Computed values

Within DFT (r2SCAN), cubic Ni4CoNb in F-43m, #216 is found to have a distance between nearest nickel atoms of 2.30 Å, a d_NN(Co–Ni) of 2.72 Å and a d_NN(Nb–Ni) of 2.72 Å.